Computed values

| crystal | symmetry | system | theory | remark | result |
|---|---|---|---|---|---|
| C | Fd-3m, #227 | substitutional Zn dopant | r²SCAN with HSE06 band edges | - | zero phonon line (electron capture at charge 0) 3.19 eV; relaxation energy (electron capture at charge 0) 0.13 eV; mean phonon energy (electron capture at charge 0) 125 meV; lower bound on the Huang Rhys factor (electron capture at charge 0) 1.1; classical barrier to nonradiative capture (electron capture at charge 0) 17.68 eV; emission width at 300 K (electron capture at charge 0) 0.31 eV |
| 2H-MoS2 | P63/mmc | Ge on Mo's site | r²SCAN+rVV10 with HSE06 band edges | - | zero phonon line (hole capture at charge -2) 0.86 eV; relaxation energy (hole capture at charge -2) 0.03 eV; emission width at 300 K (hole capture at charge -2) 0.09 eV |
| zirconium oxide (ZrO<sub>2</sub>) | Pca2<sub>1</sub>, #29 | O-site C, lattice site of multiplicity 4 and Wyckoff letter a, bonded to 3 Zr and 1 O, bond lengths averaging 2.23 Å | r²SCAN with HSE06 band edges | a charge may not be stable | zero phonon line (hole capture at charge +2) 2.78 eV; relaxation energy (hole capture at charge +2) 1.21 eV; emission width at 300 K (hole capture at charge +2) 0.71 eV |
| rhombohedral YOF | R-3m | Zr on Y's site | r²SCAN with HSE06 band edges | this method missed its lab check on levels | zero phonon line (hole capture at charge 0) 5.52 eV; relaxation energy (hole capture at charge 0) 1.23 eV; mean phonon energy (hole capture at charge 0) 63 meV; lower bound on the Huang Rhys factor (hole capture at charge 0) 19.5; classical barrier to nonradiative capture (hole capture at charge 0) 3.73 eV; emission width at 300 K (hole capture at charge 0) 0.72 eV |
| alpha-Bi<sub>2</sub>Te<sub>3</sub> | - | Bi-site C | r²SCAN+rVV10 with HSE06 band edges | this method missed its lab check on levels | zero phonon line (hole capture at charge -1) 0.67 eV |
| 3C-SiC | F-43m | Ca on C's site | r²SCAN with HSE06 band edges | an unsure finite-size correction | zero phonon line (electron capture at charge +3) 1.22 eV; relaxation energy (electron capture at charge +3) 0.16 eV; emission width at 300 K (electron capture at charge +3) 0.22 eV |
| h-BN | - | B-site Ba | DD-RSH-CAM | this method missed its lab check on levels | zero phonon line (electron capture at charge 0) 3.97 eV; relaxation energy (electron capture at charge 0) 0.83 eV; mean phonon energy (electron capture at charge 0) 122 meV; classical barrier to nonradiative capture (electron capture at charge 0) 2.96 eV; emission peak if radiative (electron capture at charge 0) 3.14 eV; emission width at 300 K (electron capture at charge 0) 0.76 eV |
| aluminum arsenide (AlAs) | - | As-site Br | HSE06 | a charge may not be stable | zero phonon line (hole capture at charge +1) 1.63 eV; relaxation energy (hole capture at charge +1) 0.48 eV; mean phonon energy (hole capture at charge +1) 26 meV; lower bound on the Huang Rhys factor (hole capture at charge +1) 18.8; classical barrier to nonradiative capture (hole capture at charge +1) 0.68 eV; emission peak if radiative (hole capture at charge +1) 1.15 eV |
| alpha-As<sub>2</sub>Se<sub>3</sub> | - | W interstitial | DD-RSH-CAM | a lower state may be missing; this method missed its lab check on levels | zero phonon line (electron capture at charge +1) 1.16 eV; relaxation energy (electron capture at charge +1) 0.16 eV; mean phonon energy (electron capture at charge +1) 19 meV; lower bound on the Huang Rhys factor (electron capture at charge +1) 8.3; classical barrier to nonradiative capture (electron capture at charge +1) 1.61 eV; emission peak if radiative (electron capture at charge +1) 1.00 eV |
| rutile TiO2 | P42/mnm | Sb on Ti's site | DD-RSH-CAM | this method missed its lab check on levels | zero phonon line (hole capture at charge 0) 3.37 eV; relaxation energy (hole capture at charge 0) 0.97 eV; mean phonon energy (hole capture at charge 0) 81 meV; lower bound on the Huang Rhys factor (hole capture at charge 0) 12.1; classical barrier to nonradiative capture (hole capture at charge 0) 1.47 eV; emission peak if radiative (hole capture at charge 0) 2.39 eV |
| hexagonal La<sub>2</sub>O<sub>3</sub> | P-3m1, #164 | Au interstitial | r²SCAN with HSE06 band edges | a lower state may be missing | zero phonon line (electron capture at charge +3) 3.63 eV; relaxation energy (electron capture at charge +3) 1.38 eV; mean phonon energy (electron capture at charge +3) 63 meV; classical barrier to nonradiative capture (electron capture at charge +3) 0.92 eV; emission width at 300 K (electron capture at charge +3) 0.76 eV |
| trigonal Te | P3121 | interstitial W | DD-RSH-CAM | an unsure finite-size correction; a lower state may be missing; this method missed its lab check on levels | zero phonon line (hole capture at charge 0) 0.24 eV; relaxation energy (hole capture at charge 0) 0.12 eV; mean phonon energy (hole capture at charge 0) 13 meV; lower bound on the Huang Rhys factor (hole capture at charge 0) 9.1; classical barrier to nonradiative capture (hole capture at charge 0) 0.03 eV |
| ferroelectric orthorhombic HfO<sub>2</sub> | - | Hf-site Ir | DD-RSH-CAM | - | zero phonon line (electron capture at charge 0) 3.87 eV; relaxation energy (electron capture at charge 0) 0.94 eV; mean phonon energy (electron capture at charge 0) 73 meV; lower bound on the Huang Rhys factor (electron capture at charge 0) 12.8; classical barrier to nonradiative capture (electron capture at charge 0) 2.30 eV; emission peak if radiative (electron capture at charge 0) 2.94 eV |
| ordered In<sub>0.125</sub>Al<sub>0.875</sub>N | Cm, #8 | Al-site Gd, ordered alloy, Wyckoff position 2a, coordinated by 4 N at an average distance of 1.91 Å | DD-RSH-CAM | - | zero phonon line (electron capture at charge +1) 4.60 eV; relaxation energy (electron capture at charge +1) 0.62 eV; mean phonon energy (electron capture at charge +1) 67 meV; lower bound on the Huang Rhys factor (electron capture at charge +1) 9.3; classical barrier to nonradiative capture (electron capture at charge +1) 6.37 eV; emission peak if radiative (electron capture at charge +1) 3.98 eV |
| cubic AsB | F-43m, #216 | B-site Ta | DD-RSH-CAM | - | zero phonon line (electron capture at charge +1) 1.06 eV |
| 2H-Se<sub>2</sub>W | P6<sub>3</sub>/mmc, #194 | H interstitial | DD-RSH-CAM | not checked against measurements | zero phonon line (hole capture at charge 0) 1.14 eV; relaxation energy (hole capture at charge 0) 0.28 eV; mean phonon energy (hole capture at charge 0) 34 meV; lower bound on the Huang Rhys factor (hole capture at charge 0) 8.3; classical barrier to nonradiative capture (hole capture at charge 0) 0.66 eV; emission peak if radiative (hole capture at charge 0) 0.86 eV |
| alpha-Ga<sub>2</sub>O<sub>3</sub> | R-3c, #167 | Ga-site Ti | HSE06 | this method missed its lab check on levels | zero phonon line (hole capture at charge 0) 3.94 eV; relaxation energy (hole capture at charge 0) 1.11 eV; mean phonon energy (hole capture at charge 0) 76 meV; lower bound on the Huang Rhys factor (hole capture at charge 0) 14.6; classical barrier to nonradiative capture (hole capture at charge 0) 1.80 eV; emission peak if radiative (hole capture at charge 0) 2.83 eV |
| wurtzite GaN | P63mc | Hg on Ga's site | r²SCAN with HSE06 band edges | this method missed its lab check on levels | zero phonon line (electron capture at charge 0) 2.28 eV; relaxation energy (electron capture at charge 0) 0.32 eV; mean phonon energy (electron capture at charge 0) 60 meV; lower bound on the Huang Rhys factor (electron capture at charge 0) 5.3; classical barrier to nonradiative capture (electron capture at charge 0) 3.05 eV; emission width at 300 K (electron capture at charge 0) 0.36 eV |
| aluminum nitride (AlN) | - | O interstitial | HSE06 | a lower state may be missing; this method missed its lab check on levels | zero phonon line (electron capture at charge +1) 4.50 eV; relaxation energy (electron capture at charge +1) 1.33 eV; mean phonon energy (electron capture at charge +1) 83 meV; lower bound on the Huang Rhys factor (electron capture at charge +1) 16.1; classical barrier to nonradiative capture (electron capture at charge +1) 1.89 eV; emission peak if radiative (electron capture at charge +1) 3.17 eV |
| bixbyite O<sub>3</sub>Sc<sub>2</sub> | - | Na interstitial | HSE06 | a lower state may be missing; the carriers may be the host's own; this method missed its lab check on levels | zero phonon line (hole capture at charge 0) 5.11 eV; relaxation energy (hole capture at charge 0) 1.11 eV; mean phonon energy (hole capture at charge 0) 61 meV; lower bound on the Huang Rhys factor (hole capture at charge 0) 18.1; classical barrier to nonradiative capture (hole capture at charge 0) 3.62 eV; emission peak if radiative (hole capture at charge 0) 4.00 eV |
| Si2ON2 | Cmc21 | Se on N's site | r²SCAN with HSE06 band edges | an unsure finite-size correction; this method missed its lab check on levels | zero phonon line (hole capture at charge -3) 5.68 eV; relaxation energy (hole capture at charge -3) 1.09 eV; mean phonon energy (hole capture at charge -3) 63 meV; classical barrier to nonradiative capture (hole capture at charge -3) 4.84 eV; emission width at 300 K (hole capture at charge -3) 0.67 eV |